Computed values

B1WC run on Ca2ZnO3 (Cc, No. 9) finished: computed E_g^dir = 4.085 eV